In experiments on ZnS (phase not stated), the ionisation energy is 7.5 eV (photothreshold). HSE06@PBE gives the (001) surface plane of ZnS (P4₂/mnm) (thickness t = 7.6 Å) an ionization energy of 7.0 eV.
As measured, ZrO2 (tetragonal, P42/nmc) has a mean surface energy of 0.9 J/m² (powder, nanostructure, surface enthalpy, nanocrystalline, area from XRD crystallite size, oxide melt solution calorimetry). vdW-DF-cx gives the (100) surface plane of ZrO₂ (P4₂/nmc) (thickness t = 7.2 Å) (remark: doubtful: it includes the strain energy of another functional's geometry) a surface energy of 1.3 J/m2.
AM05 gives a neutral tellurium-on-platinum antisite (Te_Pt) in PtSeTe (P3m1) (27-atom host supercell) a density of states within about 0.4 eV of the Fermi level of 0.382 states/eV per atom.
PBE predicts that a neutral Si vacancy (site 1 of 4) in TaSi4C5 (P3m1) (40-atom cell) has a density of states within about 0.4 eV of the Fermi level of 0.247 states/eV per atom.